## gaseous Ge(allyl)Cl3, name: (allyl)trichlorogermane
binary-encounter-Bethe (BEB) theory on G0W0 levels//ωB97X-D3(BJ) results
remark: this method missed its lab check
peak electron-impact TICS: 20.9 Å²

## ordered Hf0.5Zr0.5O2 (Pc), Au_{Hf} center, total magnetic moment 1 μB for q = -2 and 0 μB for q = -3
DFT (r2SCAN) results
remark: it has rearranged away from the named sites
configuration coordinate displacement ΔQ for the -2/-3 transition: 12.29 amu^½ Å
ΔR_max between charge states -2 and -3: 0.80 Å

## zinc-blende gallium arsenide (F-43m), Rh_{Ga} center, total magnetic moment 0 μB for q = +2 and 1 μB for q = +1
DD-r2SCAN results
remark: such values missed their lab check
classical (Franck-Condon) emission energy for radiative electron capture at charge +2: 1.17 eV
E_abs for hole photoemission to the valence band from q = +2 (vertical): 0.18 eV

## reaction Rh(hfac)(a) + H(a) → Rh(a) + Hhfac(a) on Rh(100), Hhfac: hexafluoroacetylacetone (enol), hfac: hexafluoroacetylacetonate
harmonic transition-state theory on optB88-vdW//rev-vdW-DF2 results
remark: the same calculation in rev-vdW-DF2 missed its lab check on barriers; a bond is so stretched that an adsorbate may be little more than its pieces
log10 of the forward reaction rate per site in s⁻¹ at unit coverages and 200 °C: 1.2
log10 of the forward reaction rate per site in s⁻¹ at unit coverages and 300 °C: 3.4
log10 of the forward reaction rate per site in s⁻¹ at unit coverages and 400 °C: 4.9

## amorphous Al2O3 on an amorphous In3GaZn2O8 substrate, O atom (bonded to 2 Al at 1.74 to 1.78 Å with an angle of 121°; 2.4 Å from the defect's centre; 0.4 Å into the amorphous In3GaZn2O8 from the interface) at C on O's site with added H (charge +5; 0.7 Å into the amorphous In3GaZn2O8 from the interface) in a stack
PBEsol ΔSCF on HSE06 geometries results
remark: atoms' shifts narrowly missed their lab check; one small model of the interface; includes a wider rearrangement of the stack; an unsure alignment; atoms move off their sites
defect-induced shift in the O 1s binding energy of the same atom: -0.71 eV
initial-state contribution to the O 1s core-level shift relative to the same atom without the defect: -0.99 eV
final-state contribution to the O 1s core-level shift relative to the same atom without the defect: 0.28 eV

## an O vacancy near the interface of SiO2 on the polar faces of 4H-SiC, 3.1 Å into the amorphous SiO2 from interface 1, the Si face, (0001), of 4H-SiC against SiO2, total charge 0, reaction: Si-Si + NH3 → Si-NH2 + H-Si
r2SCAN+rVV10 + transition-state theory with a kT/h prefactor results
remark: one path at one site in one model; the bonds that change differ from those named; an end point may not be fully relaxed; the reactants have a lower arrangement; not checked against measurements
lg(kf/s⁻¹), ZPE-corrected, at 125 °C: -0.2
lg(kf/s⁻¹), ZPE-corrected, at 400 °C: 5.4

## SiH2I2(a) → SiH2I(a) + I(a) on Si-terminated NiSi2(111) predosed to a coverage of 15.6 Ni atoms/nm², slab area 1.15 × 10⁻¹⁴ cm² per cell
harmonic transition-state theory on rev-vdW-DF2 results
remark: this method missed its lab check on clean surfaces' barriers
log10 of the reverse rate constant in s⁻¹ at 300 °C, per site at unit coverages: 6.2
log10 of the probability of reaction per surface impingement from the gas at 300 °C: 0.0

## β-Si3N4 (P63/m), B on Si's site next to a vacancy of N, on the N site with 3 Si neighbours at a mean 1.73 Å, net spin 0 μB at charge +2 and 1 μB at charge +1
hybrid DFT (HSE06) results
remark: one charge is never the lowest (negative U); such values missed their lab check
E_rel (q = +2, from the q = +1 geometry): 1.93 eV
Huang–Rhys factor in charge state +2, starting from the geometry of charge state +1: 63
1D effective phonon energy ħΩ, charge +2, +2/+1 CCD: 28 meV
E_rel (q = +1, from the q = +2 geometry): 2.27 eV
Huang–Rhys factor in charge state +1, starting from the geometry of charge state +2: 58
1D effective phonon energy ħΩ, charge +1, +2/+1 CCD: 37 meV

## thermal ALD of Co on Co(0001) from CoCp2, then O3, doses: 10 Pa for 2 s then 100 Pa for 10 s, with 5 s purges
a mean-field microkinetic model on r2SCAN+rVV10//rev-vdW-DF2 (worse than guessing on published processes) results
remark: this model missed its lab check; the growth of metal is probably false, as such processes give oxides; the model has no sink for the precursor's carbon, so any that stays limits growth; self-limited growth, with solid Co3O4 favoured
net Co growth per cycle at 300 °C: 2.0 atoms/nm²

## In-Ga-Zn oxide (amorphous, 1:4:1 metal atomic ratio), O atom (bonded to 3 Ga; 3.78 Å from the defect) at an O vacancy holding one H (charge -1; as H on metal; the missing O was bonded to 2 Ga; nearest metals Ga at 1.9 Å, Ga at 2.3 Å, Zn at 2.6 Å, Ga at 2.9 Å and Zn at 3.0 Å)
DFT (r2SCAN) results
remark: such values missed their lab check; a learned potential made the glass; metals trap two of the electrons, and in HSE06 such forms are almost never as stable as charge +1; the sign means little, as η is near 1
NQCC C_Q for ¹⁷O: 5.23 MHz
EFG asymmetry parameter η: 0.91

## hydroxyl-terminated hexagonal La2O3(0001) with a surface OH density of 10.0 nm⁻², C atom (in C4H10AlO; bonded to 3 H and Al) of the adsorbed product of the step O-H* + AlMe2(OiPr) → O-AlMe(OiPr)* + CH4, areal coverage of 0.83 per square nanometer
r2SCAN ΔSCF on r2SCAN+rVV10 geometries results
remark: its lab check passed, but had no case like this; one of several forms of this termination; the surface is metastable, as it has a lower form; the product may have lower forms; a little less sure, as it converged slowly
EB(C 1s) (adsorbate-free surface E_vac = 0, calibrated to one experimental line): 287.65 eV

## LaCl3(10-10) surface, reaction La(Me2amd)2* + Cl* → La vacancy + LaCl(Me2amd)2(g) (Me2amd = N,N'-dimethylacetamidinate) at a top La atom (originally bonded to 8 Cl), periodic surface cell, 1.96 nm² in area
ωB97M-V//r2SCAN+rVV10 results
remark: not checked against measurements
desorption energy of the volatile etch product: 5.13 eV

## Q³ α-cristobalite SiO2(101) surface (4.9 SiOH nm⁻²), band of the antisymmetric C-H stretch of CH2 bonded to two C (mixed with the C-H stretch of CH bonded to two C and Ir; 3 modes per cell) at the reacting site after the step O-H* + Ir(EtCp)(cod) → O-Ir(cod)* + EtCpH (cod = 1,5-cyclooctadiene), computational cell 1.6 nm² in area
r2SCAN+rVV10 results
remark: not checked against measurements; the product may have lower forms
infrared intensity I⊥ (per cell, field perpendicular to the surface plane): 12 km/mol

## Cl diffusion along the Σ11 [1-10] symmetric tilt boundary with a (113) boundary plane in fcc Ir
DFT (r2SCAN) results
remark: this method missed its lab check
Em of the Cl–vacancy complex on Ir sites, ∥ [1-10]: 2.40 eV
Em of the Cl–vacancy complex on Ir sites, ∥ [33-2]: 3.24 eV

## Ni3Si (trinickel silicide) (Pm-3m), Mo diffusion via vacancies, substitutional on the Ni site, paired with V_Ni
RPBE on r2SCAN geometries results
remark: not checked against measurements
solute–vacancy binding energy (positive = attractive): 0.23 eV

## 4H-silicon carbide (P63mc), Rh_{i} center, 4H polytype, charge 0, spin 1/2, about C1 symmetry, nucleus: Si with 3 C at 1.84 to 1.99 Å and 1 Rh at 2.14 Å, 2.66 Å from the atom with the most spin
PBEsol on HSE06 geometries results
remark: the isotropic part lacks core polarization
²⁹Si a_iso: -29.8 MHz
anisotropic ²⁹Si hyperfine constant b (A∥ = a + 2b): -5.08 MHz